Within MACE-MPA-0 (machine-learned potential), an antimony-on-germanium substitution (Sb_Ge) in hexagonal TiIrGe (P-62c) (1 in 12) is found to have a ΔE_sub of 0.47 eV.
A potassium-on-strontium substitution (K_Sr) in orthorhombic SrMg2Au (Cmcm) (1 in 8) was studied in r2SCAN+SOC (remark: doubtful: it includes the strain energy of another functional's geometry), where its ΔE_sub equals 1.16 eV.
A silver-on-manganese substitution (Ag_Mn) in tetragonal MnFePd3Ni3 (P4mm) (1 in 4) was studied in DFT-LDA (remark: doubtful: it includes the strain energy of another functional's geometry), where its ΔE_sub equals 0.34 eV.
Within DFT (PBEsol), a selenium-on-cadmium substitution (Se_Cd) in orthorhombic dicadmium stannate (1 in 8) is found to have a ΔE_sub of 3.26 eV.
A niobium-on-platinum substitution (Nb_Pt) in Cu3Au-type PtCu3 (1 in 8) was studied in PET-OMat-S (machine-learned potential), where its ΔE_sub equals 1.54 eV.
Within r2SCAN+SOC, Pb substituting for In (next to 3 Cu, 6 In and 2 Ni) in NiCuIn3 (P3m1) (1 in 18) (remark: doubtful: it includes the strain energy of another functional's geometry) is found to have a ΔE_sub of 0.93 eV.
A hafnium-on-indium substitution (Hf_In) in monoclinic Mg2CuInSe4 (Cm) (1 in 6) was studied in DFT (PBEsol) (remark: doubtful), where its ΔE_sub equals -0.50 eV.
Within hybrid DFT (HSE06), Hf substituting for Ba (site 2 of 3) in Ba3LaTi4O12 (P4/mmm) (1 in 6) (remark: doubtful: it includes the strain energy of another functional's geometry) is found to have a ΔE_sub of 3.00 eV.
Sc substituting for In in orthorhombic InS (Pnnm) (1 in 16) was studied in hybrid DFT (HSE06) (remark: doubtful: it includes the strain energy of another functional's geometry), where its ΔE_sub equals -1.74 eV.
Within PET-OMat-S (machine-learned potential), a gold-on-platinum substitution (Au_Pt) in tetragonal Zr2PtSi2 (P4/mbm) (1 in 6) is found to have a ΔE_sub of 1.48 eV.
Within rev-vdW-DF2, an antimony-on-tellurium substitution (Sb_Te) (site 3 of 3) in monoclinic Hf4S5Te3 (Pm) (1 in 6) (remark: doubtful: it includes the strain energy of another functional's geometry) is found to have a ΔE_sub of 1.45 eV.
A phosphorus-on-carbon substitution (P_C) in rock-salt columbium carbide (Fm-3m) (1 in 27) was studied in PET-OMAD-S (machine-learned potential), where its ΔE_sub equals 0.80 eV.
Zn substituting for Co (site 2 of 2) in Co3Ni (I4/mmm) (1 in 24) was studied in MACE-MPA-0 (machine-learned potential), where its ΔE_sub equals -0.01 eV.
Within hybrid DFT (HSE06), a lead-on-iridium substitution (Pb_Ir) in tetragonal LaIrSiN (P4/nmm) (1 in 8) is found to have a ΔE_sub of 5.33 eV.
Au substituting for Ir in MoIr3 (P63/mmc) (1 in 18) was studied in DFT-LDA (remark: doubtful: it includes the strain energy of another functional's geometry), where its ΔE_sub equals 1.68 eV.
A cadmium-on-calcium substitution (Cd_Ca) in orthorhombic CaSc2O4 (calcium scandium oxide) (Cmcm) (1 in 6) was studied in hybrid DFT (HSE06) (remark: doubtful: it includes the strain energy of another functional's geometry), where its ΔE_sub equals 4.26 eV.
A lead-on-indium substitution (Pb_In) (site 1 of 2) in monoclinic InGaPAs (P2) (1 in 6) was studied in r2SCAN+rVV10 (remark: doubtful: it includes the strain energy of another functional's geometry), where its ΔE_sub equals 1.64 eV.
An aluminum-on-zinc substitution (Al_Zn) in monoclinic Au3Ag2Zn2 (C2/m) (1 in 8) was studied in hybrid DFT (HSE06) (remark: doubtful: it includes the strain energy of another functional's geometry), where its ΔE_sub equals -0.24 eV.
Li substituting for Al in ScAlO3 perovskite (Pnma) (1 in 8) was studied in r2SCAN+rVV10 (remark: doubtful: it includes the strain energy of another functional's geometry), where its ΔE_sub equals 7.92 eV.
A silicon-on-boron substitution (Si_B) (site 3 of 5) in triclinic GaB5P6 (P1) (1 in 10) was studied in r2SCAN+rVV10+SOC (remark: doubtful: it includes the strain energy of another functional's geometry), where its ΔE_sub equals 1.71 eV.
Cu substituting for Ni in NiSe (R-3m) (1 in 14) was studied in optB88-vdW (remark: doubtful: it includes the strain energy of another functional's geometry), where its ΔE_sub equals 0.36 eV.
Within SOGGA11, an iron-on-cobalt substitution (Fe_Co) (site 1 of 2) in orthorhombic Co3B2O6 (Pnnm) (1 in 12) (remark: not the ground state; doubtful: it includes the strain energy of another functional's geometry) is found to have a ΔE_sub of -0.57 eV.
V substituting for Ni in FePt2Ni (P4/mmm) (1 in 8) was studied in DFT (r2SCAN) (remark: doubtful), where its ΔE_sub equals -1.01 eV.
Within r2SCAN+rVV10, a magnesium-on-manganese substitution (Mg_Mn) in tetragonal Y2MnPt3Si4 (P-4m2) (1 in 4) (remark: doubtful: it includes the strain energy of another functional's geometry) is found to have a ΔE_sub of -2.42 eV.